Calculated properties

Al2O3 (amorphous, 7.2 surface F per nm²), F atom (in F3Si; bonded to Si; one of 2 alike) of reacted SiF4 (split into F3Si (on Al, F and O) and F (on Al)), adsorbed at a surface density of 0.90 × 10¹⁴ per cm²; HSE06 ΔSCF on r²SCAN+rVV10 geometries (remark: not checked against measurements; one small patch, and a learned potential made the glass; the surface is metastable, as it has a lower form; other products may be lower); F 1s binding energy shift relative to F bonded to Si in gas-phase SiF4: -1.09 eV
amorphous SiO2 with an areal OH density of 4.1 groups/nm², reaction O-H* + O-AlMe2* → (O)2AlMe* + CH4 (later ligand exchange; following O-H* + AlMe3 → O-AlMe2* + CH4; the grafted Al is bonded to one O and one OH of the surface), periodic surface cell, 1.45 nm²; transition-state theory on ωB97M-V//r²SCAN+rVV10 (remark: r2SCAN+rVV10 missed its lab check on barriers; a higher saddle may lie on the way; one patch of a glass that a learned potential made); log10 of the rate coefficient for crossing the barrier, in s⁻¹, at 100 °C: 4.4; log10 of the rate coefficient for crossing the barrier, in s⁻¹, at 200 °C: 6.1; log10 of the rate coefficient for crossing the barrier, in s⁻¹, at 300 °C: 7.2; log10 of the rate coefficient for crossing the barrier, in s⁻¹, at 400 °C: 8.0